crystal  symmetry  functional  result
TaCo2B2  I4/mmm  r²SCAN  B–B nearest-neighbor distance 1.83 Å; first-neighbor distance r(Co–B) 2.06 Å; first-neighbor distance r(Ta–B) 2.54 Å
Y5BS4  I4/m  r²SCAN  first-neighbor distance r(Y–B) 2.58 Å; first-neighbor distance r(Y–S) 2.76 Å